formula  space group  theory  remark  result
ErAu3Al7  R-3c  r2SCAN  -  reflectance (450 nm) 58 %; reflectance (550 nm) 58 %; reflectance (633 nm) 58 %; reflectance (650 nm) 58 %
monoclinic strontium lanthanum antimonide (SrLa5Sb6)  C2/m  r2SCAN+rVV10  -  bulk modulus 53 GPa
zircon-type NdCrO4  -  r2SCAN+U  -  density 5.02 g/cm³
Cs2TlPaF8  I-4m2  r2SCAN  -  hole mass (in the ab plane) 3.0 m_e
Nb4SiC3 MAX phase  -  r2SCAN  -  field gradient Vzz (Si) -5.76 ×10²¹ V/m²; field gradient's asymmetry (Si) 0.00
tetragonal SrPdAu4In intermetallic  I-4m2  r2SCAN  -  nearest neighbours (Pd–In) 2.69 Å; nearest neighbours (Au–Au) 2.83 Å; nearest neighbours (Sr–Au) 3.13 Å
orthorhombic calcium silver germanide (CaAgGe)  Pnma  r2SCAN  -  elastic constant (C44) 48.3 GPa; elastic constant (C55) 31.5 GPa; elastic constant (C66) 28.7 GPa
orthorhombic calcium chromium nitride (Ca3CrN4)  Pbca  r2SCAN  -  mean Bader charge (Ca) 1.49 e; mean Bader charge (Cr) 1.74 e; mean Bader charge (N) -1.55 e
Mg3Cu4Al2  C2/m  r2SCAN  -  interband ε2 (0.5 eV) 67; interband ε2 (0.75 eV) 59; interband ε2 (1 eV) 53; interband ε2 (1.25 eV) 43; interband ε2 (1.5 eV) 25; interband ε2 (2 eV) 9.6
Ca2Ag5Zn4  Immm  r2SCAN  -  electrons per atom (filled shells, Ag 4d) 9.9; band centre from the Fermi level (filled shells, Ag 4d) -5.05 eV; electrons per atom (filled shells, Zn 3d) 10; band centre from the Fermi level (filled shells, Zn 3d) -7.51 eV
Ag2PuF6  Immm  r2SCAN  -  distance to the next valence band of its spin 0.04 eV
tetragonal MnNiPd6 intermetallic  P4/mmm  r2SCAN + spin-orbit coupling  -  orbital moments (spins along c, Mn) 0.006 μB; orbital moments (spins along c, Ni) 0.106 μB; orbital moments (spins along a, Mn) 0.007 μB; orbital moments (spins along a, Ni) 0.117 μB
orthorhombic strontium calcium silver silicide (SrCaAgSi3)  Fmmm  r2SCAN  -  states at the Fermi level 0.12 per eV per atom
Sr2NiRuGa6  C2/m  r2SCAN  metallic, and in good metals electrons carry most of the heat  bulk over shear modulus 2.11; longitudinal sound speed 4.61 km/s; transverse sound speed 2.49 km/s; mean sound speed 2.78 km/s; Debye temperature 302 K; minimum lattice thermal conductivity 0.71 W/(m K)
orthorhombic rubidium potassium lead chloride (RbK2PbCl5)  Immm  r2SCAN+rVV10  -  hole mass (along a) 0.23 m_e; hole mass (along b) 2.1 m_e
monoclinic La3Ag3In intermetallic  C2/m  r2SCAN  -  mean Bader basin volume (La) 27.2 Å³; mean Bader basin volume (Ag) 29.5 Å³; mean Bader basin volume (In) 27.0 Å³